Simulation summary

Q: What does r2SCAN+rVV10 give for the etch reaction LaCl3(s) + 2 CH3COOH(g) → LaCl(CH3COO)2(g) + 2 HCl(g) of LaCl3 (bulk) (P63/m)?
A: The overall ΔE per removed atom is 3.05 eV.

Task: estimate the ωB97M-V//r2SCAN+rVV10 result for the reaction Sn* + 4 F* + CF3COOH(g) → Sn vacancy + SnF3(CF3COO)(g) + HF(g) at a top Sn atom (originally bonded to 6 F) on SnF4 (001) surface (1.65 nm² cell) (remark: r2SCAN+rVV10 missed its lab check on which materials etch).
Answer: overall ΔE per removed atom 4.28 eV

Task: estimate the rev-vdW-DF2//r2SCAN+rVV10 result for the reaction Ga* + 3 F* + 3 CH3OH(g) → Ga(OCH3)3(g) + 3 HF(g) at the added Ga atom (originally bonded to 6 F) on GaF3(01-12) surface with one added formula unit of GaF3 (2.01 nm² cell) (remark: r2SCAN+rVV10 missed its lab check on which materials etch).
Answer: overall ΔE per removed atom 2.89 eV

Q: What does HSE06-D3(BJ)//r2SCAN+rVV10 give for the etch reaction ZrF4(s) + N2H4(g) → ZrF4(N2H4)(g) of ZrF4 (bulk) (C2/c) (remark: only r2SCAN+rVV10 has a lab check's verdict)?
A: The overall ΔE per removed atom is 1.26 eV.

Q: What does HSE06-D3(BJ)//r2SCAN+rVV10 give for the reaction Cu* + HCl(g) + 2 PMe3(g) → Cu vacancy holding 1 H + CuCl(PMe3)2(g) at a top Cu atom (originally bonded to 1 O) on adsorbate-free Cu2O(111) (1.24 nm² cell) (remark: not checked against measurements; its electronic state is in doubt)?
A: The overall ΔE per removed atom is -0.89 eV.

Q: What does rev-vdW-DF2//r2SCAN+rVV10 give for the etch reaction PdCl2(s) + NMe3(g) → PdCl2(NMe3)(g) of PdCl2 (bulk) (Pnnm) (remark: only r2SCAN+rVV10 has a lab check's verdict)?
A: The overall ΔE per removed atom is 0.97 eV.

Task: estimate the RPBE//r2SCAN+rVV10 result for the reaction Y* + 3 F* + 2 CO(g) → Y vacancy + YF3(CO)2(g) at a top Y atom (originally bonded to 3 O and 3 F) on fluorinated bixbyite Y2O3(111) with 3.1 F/nm² (1.94 nm² cell) (remark: not checked against measurements).
Answer: overall ΔE per removed atom 5.39 eV

Q: What does RPBE//r2SCAN+rVV10 give for the reaction Cd* + 2 F* + 2 NH3(g) → Cd vacancy + CdF2(NH3)2(g) at a top Cd atom (originally bonded to 7 F) on CdF2 (111) surface (1.50 nm² cell) (remark: not checked against measurements)?
A: The overall ΔE per removed atom is 1.42 eV.

Task: estimate the rev-vdW-DF2//r2SCAN+rVV10 result for the reaction Ni* + 2 HCl(g) + 2 CO(g) → NiCl2(CO)2(g) + H2(g) at the added Ni atom (originally bonded to 3 Ni) on (111) surface of nickel with one adatom (1.30 nm² cell) (remark: not checked against measurements).
Answer: overall ΔE per removed atom -2.01 eV

Q: What does HSE06-D3(BJ)//r2SCAN+rVV10 give for the reaction Ti* + 4 F* + 3 SiH4(g) → Ti vacancy + TiH3F(g) + 3 SiH3F(g) at a top Ti atom (originally bonded to 4 O and 2 F) on anatase TiO2(101) after fluorination to 10.3 F nm⁻² (1.16 nm² cell) (remark: r2SCAN+rVV10 missed its lab check on which materials etch)?
A: The overall ΔE per removed atom is 6.72 eV.

Q: What does ωB97M-V//r2SCAN+rVV10 give for the reaction Zr* + 4 F* + 3 Htfac(g) → Zr vacancy + ZrF(tfac)3(g) + 3 HF(g) (tfac = trifluoroacetylacetonate) at a top Zr atom (originally bonded to 6 F) on beta-ZrF4 (100) (1.54 nm² cell) (remark: r2SCAN+rVV10 missed its lab check on which materials etch)?
A: The overall ΔE per removed atom is 2.93 eV.

Task: estimate the rev-vdW-DF2//r2SCAN+rVV10 result for the reaction Al* + 3 F* + 2 C2H6(g) → Al vacancy + AlF(C2H5)2(g) + 2 HF(g) at a top Al atom (originally bonded to 6 F) on (01-12) surface of α-AlF3 at its hexacoordinate site (1.92 nm² cell) (remark: r2SCAN+rVV10 missed its lab check on which materials etch).
Answer: overall ΔE per removed atom 8.63 eV

Q: What does HSE06-D3(BJ)//r2SCAN+rVV10 give for the etch reaction ZnF2(s) + H2O(g) → ZnF(OH)(g) + HF(g) of ZnF2 (bulk) (P42/mnm) (remark: only r2SCAN+rVV10 has a lab check's verdict)?
A: The overall ΔE per removed atom is 2.86 eV.

Q: What does RPBE//r2SCAN+rVV10 give for the reaction Sn* + 4 F* + 2 Hacnac(g) → Sn vacancy + SnF2(acnac)2(g) + 2 HF(g) (acnac = 4-iminopent-2-en-2-olate) at a top Sn atom (originally bonded to 5 O and 1 F) on fluorine-terminated rutile SnO2(110) at 9.3 F nm⁻² (1.29 nm² cell) (remark: r2SCAN+rVV10 missed its lab check on which materials etch; sensitive to the slab's thickness)?
A: The overall ΔE per removed atom is 2.39 eV.

Task: estimate the rev-vdW-DF2//r2SCAN+rVV10 result for the reaction Hf* + 4 F* + 3 Si(CH3)3(OCH3)(g) → Hf vacancy + HfF(OCH3)3(g) + 3 SiF(CH3)3(g) at a top Hf atom (originally bonded to 6 F) on amorphous-phase HfF4 (1.39 nm² cell) (remark: r2SCAN+rVV10 missed its lab check on which materials etch; one site of one small amorphous model).
Answer: overall ΔE per removed atom 1.95 eV

Task: estimate the rev-vdW-DF2//r2SCAN+rVV10 result for the reaction Hf* + 4 F* + 2 Hacac(g) → Hf vacancy + HfF2(acac)2(g) + 2 HF(g) at a top Hf atom (originally bonded to 6 F) on amorphous HfOF2 (1.39 nm² cell) (remark: r2SCAN+rVV10 missed its lab check on which materials etch; one site of one small amorphous model).
Answer: overall ΔE per removed atom 1.90 eV

Task: estimate the r2SCAN+rVV10 result for the reaction Co* + 2 Cl* + Hdmae(g) → Co vacancy + CoCl(dmae)(g) + HCl(g) (dmae = 2-dimethylaminoethoxide) at a top Co atom (originally bonded to 5 Cl) on CoCl2 (10-14) surface (1.49 nm² cell) (remark: this method missed its lab check on which materials etch; its electronic state is in doubt).
Answer: overall ΔE per removed atom 2.71 eV

Task: estimate the RPBE//r2SCAN+rVV10 result for the etch reaction FeCl2(s) + 2 Hhfac(g) → Fe(hfac)2(g) + 2 HCl(g) of FeCl2 (bulk) (C2/m) (remark: only r2SCAN+rVV10 has a lab check's verdict).
Answer: overall ΔE per removed atom 0.28 eV

Q: What does r2SCAN+rVV10 give for the reaction Y* + 3 F* + 2 CO(g) → Y vacancy + YF3(CO)2(g) at a top Y atom (originally bonded to 8 F) on YF3 (010) surface (1.66 nm² cell) (remark: not checked against measurements)?
A: The overall ΔE per removed atom is 5.55 eV.

Q: What does HSE06-D3(BJ)//r2SCAN+rVV10 give for the reaction Hf* + 4 F* + 2 Ga(NMe2)3(g) → Hf vacancy + HfF2(NMe2)2(g) + 2 GaF(NMe2)2(g) at a top Hf atom (originally bonded to 6 F; already out on the surface, 6.3 Å from its lattice site) on fluorinated monoclinic HfO2(-111), with 18.3 F per nm² (in a rebuilt form of the surface, 1.31 nm² cell) (remark: r2SCAN+rVV10 missed its lab check on which materials etch; the surface has many rebuilt forms, and lower ones may exist; the surface is metastable, as it has a lower form)?
A: The overall ΔE per removed atom is 3.23 eV.

Task: estimate the HSE06-D3(BJ)//r2SCAN+rVV10 result for the etch reaction ZnCl2(s) + SMe2(g) → ZnCl2(SMe2)(g) of bulk ZnCl2 (Pna21) (remark: only r2SCAN+rVV10 has a lab check's verdict).
Answer: overall ΔE per removed atom 0.79 eV

Task: estimate the ωB97M-V//r2SCAN+rVV10 result for the etch reaction MgCl2(s) + Hdmae(g) → MgCl(dmae)(g) + HCl(g) (dmae = 2-dimethylaminoethoxide) of MgCl2 (bulk) (R-3m) (remark: only r2SCAN+rVV10 has a lab check's verdict).
Answer: overall ΔE per removed atom 2.69 eV

Task: estimate the rev-vdW-DF2//r2SCAN+rVV10 result for the reaction Sr* + 2 F* + 2 HNMe2(g) → Sr vacancy + Sr(NMe2)2(g) + 2 HF(g) at a top Sr atom (originally bonded to 7 F) on SrF2(111) (1.29 nm² cell) (remark: r2SCAN+rVV10 missed its lab check on which materials etch).
Answer: overall ΔE per removed atom 9.52 eV

Q: What does r2SCAN+rVV10 give for the etch reaction InF3(s) + Hacnac(g) → InF2(acnac)(g) + HF(g) (acnac = 4-iminopent-2-en-2-olate) of bulk InF3 (R-3c)?
A: The overall ΔE per removed atom is 2.70 eV.